DFT results

r2SCAN+rVV10 predicts that the (100) surface of AsSBr (P21/c) has a γ_surf of 0.19 J m-2.

DFT-r2SCAN gives the (100) surface of In4Ga2O9 (Cmcm) a γ_surf of 1.36 J m-2.

DFT-r2SCAN gives the (20-1) Ni2ZrHf2 surface (C2/m) (NSP calculation) a γ_surf of 1.95 J m-2.

r2SCAN+rVV10 gives the (001) In4Mg3Se9 surface (C2) a γ_surf of 0.62 J m-2.

DFT-r2SCAN gives the (110) surface of NaBaHfTaO6 (F-43m) a γ_surf of 1.47 J m-2.

DFT-r2SCAN predicts that the (112) Mo2ZrO8 surface (P4/nnc) has a γ_surf of 0.39 J m-2.

DFT-PBEsol gives the (101) TaHf4N4H surface (I4/m) a γ_surf of 2.51 J m-2.

DFT-r2SCAN predicts that the (110) Cu8P2S5 surface (Cm) (remark: perhaps lowered by a distortion) has a γ_surf of 0.26 J m-2.

r2SCAN+rVV10 gives the (0001) TaAlCsSi2N5 surface (P3) a γ_surf of 0.12 J m-2.

DFT-r2SCAN predicts that the (012) Al5Co6Y7 surface (Pmn21) has a γ_surf of 1.28 J m-2.

DFT-r2SCAN predicts that the (102) V11Hf9Si10 surface (P4) has a γ_surf of 2.76 J m-2.

DFT-r2SCAN predicts that the (310) SnAl3MgN5 surface (I-4) (remark: may be polar) has a γ_surf of 2.19 J m-2.